MACE-MPA-0 (machine-learned potential) predicts that Nb6Mo6Pb2SiGe [R3] has an elastic modulus C<sub>44</sub> of 92.07 GPa, a highest phonon frequency at q = 0 for the cell used in the calculation of 281.9 cm-1, an energy of mixing ΔE<sub>mix</sub> (reference states: Nb<sub>3</sub>Mo<sub>3</sub>PbGe and Nb<sub>3</sub>Mo<sub>3</sub>PbSi, both in space group R3) of -4.273 meV per atom, a ν<sub>VRH</sub> of 0.322, a longitudinal wave velocity of the polycrystalline aggregate of 5.515 km s⁻¹ and a transverse sound velocity v<sub>t</sub> of the polycrystalline aggregate of 2.828 km s⁻¹. PET-OMat-S (machine-learned potential) predicts that tetragonal Ti<sub>3</sub>MoNi<sub>2</sub> [P4/mmm, no. 123] has an elastic modulus C<sub>44</sub> of 36.71 GPa, a ν<sub>VRH</sub> of 0.367, a longitudinal wave velocity of the polycrystalline aggregate of 5.589 km s⁻¹, a transverse sound velocity v<sub>t</sub> of the polycrystalline aggregate of 2.560 km s⁻¹ and a Debye temperature derived from elastic moduli of 353.2 K.